Simulation summary

At the RPBE level, the (01-1) surface of InVO4 (P-1) (remark: relaxed again to a volume 9% larger than its try's) shows a RPBE-calculated adsorption energy E_ads for NH3 of -1.25 eV.